DFT results

Within optB88-vdW//r2SCAN+rVV10, the reaction Mo(cht)(CO)3 → Mo(cht)(CO)2* + CO* (Mo(cht)(CO)3 = tricarbonyl(cycloheptatriene)molybdenum) at a full inhibitor layer of aniline (bound by aniline → C6H6N* + ½ H2; 2.6 per nm²), less one molecule per cell, on bare Mo(110) slab (surface cell area 1.54 nm²) (remark: not checked against measurements) is found to have an adsorbed-product state energy with respect to the isolated reactants of -3.40 eV. PFO(ads) → PF(ads) + O(ads) on the Ir(111) surface was studied in RPBE//rev-vdW-DF2 (remark: not checked against measurements), where its ΔE$_{r}$ (each adsorbed species calculated separately) equals 0.45 eV. The etch step XeF2(g) → 2 F (each on 1 Si) + Xe (near the surface, with no covalent bond to it) (XeF2 breaking its Xe-F bond) on bare p(2×2)-reconstructed Si(100) surface (buckled dimers) (cell area 1.18 nm²) was studied in HSE06-D3(BJ)//r2SCAN+rVV10 (remark: not checked against measurements), where its product energy relative to the separated reactants equals -8.41 eV. C–I bond scission of adsorbed CI to C* and I* on Ru(0001) was studied in r2SCAN+rVV10//rev-vdW-DF2 (remark: not checked against measurements), where its ΔE$_{r}$ (each adsorbed species calculated separately) equals -2.15 eV. SiHF_ad → SiF_ad + H_ad on PtSi (011) (Si-terminated, axes b < a < c) was studied in rev-vdW-DF2 (remark: not checked against measurements), where its ΔE$_{r}$ (each adsorbed species calculated separately) equals -0.43 eV. The reaction O-[C3H9Si]* + Ru(EtCp)2 → O-Ru(EtCp)* + [C3H9Si]EtCp (Ru(EtCp)2 = bis(ethylcyclopentadienyl)ruthenium) at a full inhibitor layer of (dimethylamino)trimethylsilane (bound by SiMe3(NMe2) + H* → SiC3H9* + C2H7N; 0.7 per nm²) on methylated amorphous SiO2 (a model of SiOCH), with 2.8 Si-CH3 and 1.4 OH per nm² (1.45 nm² cell) was studied in HSE06-D3(BJ)//r2SCAN+rVV10 (remark: not checked against measurements; one patch of a glass that a learned potential made; the slab may have a lower form), where its adsorbed-product state energy with respect to the isolated reactants equals 2.61 eV and its E(separated products) − E(separated reactants) equals 3.61 eV. the reaction Me-amd* + HI* → HMe-amd* + I* on Rh(111) (HMe-amd: N,N'-dimethylacetamidine, Me-amd: N,N'-dimethylacetamidinate) was studied in optB88-vdW//rev-vdW-DF2 (remark: not checked against measurements), where its ΔE$_{r}$ (each adsorbed species calculated separately) equals -1.86 eV. The reaction [C2H3O2]* + Hf(NMe2)4 → NMe2* + [C2H3O2]Hf(NMe2)3 (Hf(NMe2)4 = tetrakis(dimethylamido)hafnium) at a full inhibitor layer of acetic acid (bound by AcOH + OH* → C2H3O2* + H2O; 3.4 per nm²) on amorphous WO3 with 4.1 OH per nm² (a model of tungsten's native oxide) (1.46 nm² cell) was studied in r2SCAN+rVV10 (remark: not checked against measurements; may be too low, as electrons probably enter the slab's coarsely sampled conduction band; one patch of a glass that a learned potential made), where its adsorbed-product state energy with respect to the isolated reactants equals -2.13 eV and its E(separated products) − E(separated reactants) equals -0.99 eV. Within r2SCAN+rVV10//rev-vdW-DF2, *SiHCl$_{2}$ → *SiHCl + *Cl on TaSi$_{2}$(10$\bar{1}$2) (Si-terminated) (remark: not checked against measurements) is found to have a ΔE$_{r}$ (each adsorbed species calculated separately) of -0.60 eV. The ligand transfer O* + CCl4 → O-CCl3* + Cl*, which hands Cl to a top Hf atom (originally bonded to 6 O) on clean ($\bar{1}$11)-oriented slab of monoclinic HfO$_{2}$ (1.31 nm² supercell) was studied in rev-vdW-DF2//r2SCAN+rVV10 (remark: not checked against measurements; the ligand ends on another atom), where its reaction energy relative to the separated reactants equals -2.81 eV. the reaction CCHCHCHO* + O* → CCHCHCO* + OH* on W(110) was studied in optB88-vdW//rev-vdW-DF2 (remark: not checked against measurements), where its ΔE$_{r}$ (each adsorbed species calculated separately) equals 0.67 eV. PF* + * → F* + P* on Co/Si-terminated CoSi(100), with * a surface site was studied in optB88-vdW//rev-vdW-DF2 (remark: not checked against measurements), where its ΔE$_{r}$ (each adsorbed species calculated separately) equals -1.00 eV. adsorbed MoOCl$_{4}$ + adsorbed H → adsorbed MoOCl$_{3}$ + adsorbed HCl on Si-terminated tetragonal MoSi$_{2}$(112) was studied in rev-vdW-DF2 (remark: this method puts whole depositions too far uphill; the surface itself rearranges), where its ΔE$_{r}$ (each adsorbed species calculated separately) equals 0.39 eV. Within optB88-vdW//r2SCAN+rVV10, the reaction N-H* + MoOF4 → N-MoOF3* + HF at a full inhibitor layer of acetylacetone (enol) (bound by Hacac + NH2* → C5H7O2* + NH3; 3.4 per nm²) on NH$_{2}$/NH-terminated amorphous Si$_{3}$N$_{4}$ (4.3 NH$_{2}$/nm², 4.3 NH/nm²) (surface cell area 1.16 nm²) (remark: not checked against measurements; its edge-sharing tetrahedra may be unusually reactive; one patch of a glass that a learned potential made; the slab has a lower form) is found to have an adsorbed-product state energy with respect to the isolated reactants of 0.39 eV and an E(separated products) − E(separated reactants) of 0.69 eV. Al(CH$_{3}$)Cl$_{2}$(ads) → Al(CH$_{3}$)Cl(ads) + Cl(ads) on the Ni(111) surface was studied in rev-vdW-DF2 (remark: this method puts whole depositions too far uphill; a bond is so stretched that an adsorbate may be little more than its pieces), where its ΔE$_{r}$ (each adsorbed species calculated separately) equals -0.17 eV. Within r2SCAN+rVV10//rev-vdW-DF2, the reaction Rh(PF3)* → Rh* + PF3* on Si-terminated MnP-type RhSi(011) (axes b < a < c) (remark: this method puts whole depositions too far uphill) is found to have a ΔE$_{r}$ (each adsorbed species calculated separately) of 0.76 eV. Within optB88-vdW//rev-vdW-DF2, *CH$_{3}$F → *CH$_{3}$ + *F on the N/Ti-terminated TiN(100) facet (remark: not checked against measurements) is found to have a ΔE$_{r}$ (each adsorbed species calculated separately) of -1.85 eV. Within optB88-vdW//rev-vdW-DF2, the reaction Ti(CH3)2(Cp)* → Ti(CH3)2* + (Cp)* on Si-terminated C49-TiSi2(021) (axes a < c < b) (remark: this method puts whole depositions too far uphill; a bond is so stretched that an adsorbate may be little more than its pieces) is found to have a ΔE$_{r}$ (each adsorbed species calculated separately) of 0.49 eV. Within HSE06-D3(BJ)//r2SCAN+rVV10, the etch step (*Si)SiF3 + HF(g) → *SiH + SiF4(g) (HF breaking the last Si-Si back bond; once the site has reacted with 2 HF) on Si0.5Ge0.5(100)-(2×1), with one H on each dimer atom (at the Si that starts bonded to F at 1.58, F at 1.59, F at 1.59 and Si at 2.33 Å, whose 2.33 Å bond breaks, 1.22 nm² cell) (remark: not checked against measurements; may include the relief of strain in an etched pit; one random arrangement of the alloy) is found to have a net energy change from isolated reactants to isolated products of -1.21 eV, a ΔE (separated reactants → adsorbed products) of -1.54 eV and a desorption energy of the gas-phase product of 0.33 eV. Within rev-vdW-DF2, SiCl$_{3}$N(CH$_{3}$)$_{2}$* → N(CH$_{3}$)$_{2}$* + SiCl$_{3}$* on Si-terminated tetragonal WSi$_{2}$(112) (remark: not checked against measurements) is found to have a ΔE$_{r}$ (each adsorbed species calculated separately) of -0.92 eV. The reaction PH2(tBu) → C4H10P* + H* (by P-H scission, with the H going to the surface's N or O, opening one of the surface's Si-N bonds; PH2(tBu) = (tert-butyl)phosphine) on amorphous Si$_{2}$N$_{2}$O slab bearing NH$_{2}$ (1.7 nm⁻²), OH (3.4 nm⁻²) and NH (3.4 nm⁻²) (surface cell area 1.18 nm²) was studied in HSE06-D3(BJ)//r2SCAN+rVV10 (remark: not checked against measurements; its edge-sharing tetrahedra may be unusually reactive; one patch of a glass that a learned potential made; the slab has a lower form), where its ΔE, separated reactants → adsorbed products, annealed surface equals -0.61 eV.